Simulation summary

Compound; Space group; experiment; Functional; n_max − n_min; Refraction index
As11P3Sr3; #4; -; r2SCAN, of the electrons alone, at long wavelengths; 0.240; 3.161
Cu2RbS4V; #40; -; r2SCAN, of the electrons alone; 0.305; 2.379
Na2HfSe3; C2/m; -; r2SCAN, of the electrons alone, at long wavelengths; 0.378; 2.480
CsCuS2Zn; #119; -; r2SCAN, of the electrons alone; 0.212; 2.280
thallium(I) oxalate (Tl2C2O4); #14; -; r2SCAN, of the electrons alone, at long wavelengths; 0.297; 2.040
LuMoN3; #33; -; r2SCAN, of the electrons alone, at long wavelengths; 0.217; 3.489
elpasolite BiF6NaRb2; -; -; HSE06, of the electrons alone, at long wavelengths; 0.000; 1.466
gallium monochloride (GaCl); #63; -; r2SCAN, of the electrons alone, at long wavelengths; 0.286; 2.569
dicesium trisulfide (Cs2S3); #36; -; r2SCAN, of the electrons alone, at long wavelengths; 0.214; 1.924
CuHfSe3Tl; #63; -; r2SCAN, of the electrons alone, at long wavelengths; 0.469; 3.292
I2La2O4Si; #14; -; r2SCAN, of the electrons alone, at long wavelengths; 0.091; 1.965
BaK2O2; #164; -; r2SCAN, of the electrons alone, at long wavelengths; 0.045; 1.827
Ag2GeS4Zn; #31; -; r2SCAN, of the electrons alone, at long wavelengths; 0.116; 2.523
mercuric iodate (Hg(IO3)2); #14; -; r2SCAN, of the electrons alone, at long wavelengths; 0.284; 2.142
Ni2Se3Tl; #166; -; r2SCAN, of the electrons alone, at long wavelengths; 0.810; 4.670
GaLa3O6; #36; -; HSE06, of the electrons alone, at long wavelengths; 0.023; 1.945
potassium tetrafluoroborate (KBF4); #121; "KBF4 (Pnma): size of the birefringence = 0.001; KBF4 (avogadrite, Pnma): refractive index = 1.3 (at 589 nm)"; r2SCAN, of the electrons alone, at long wavelengths; 0.012; 1.316
AcCl6PbTl; #44; -; r2SCAN, of the electrons alone, at long wavelengths; 0.007; 1.913
CsSe3YZn; #63; -; r2SCAN, of the electrons alone, at long wavelengths; 0.305; 2.243
BiCl6CuNa2; #146; -; r2SCAN, of the electrons alone, at long wavelengths; 0.118; 1.846
Bi3LiS5; #12; -; r2SCAN, of the electrons alone, at long wavelengths; 0.515; 3.367
3R beta-copper(I) thiocyanate; #160; -; r2SCAN, of the electrons alone; 0.568; 2.159
O4SeTe; #4; -; r2SCAN, of the electrons alone, at long wavelengths; 0.209; 2.198
LuTiO3I; C2/m; -; r2SCAN, of the electrons alone, at long wavelengths; 0.167; 2.106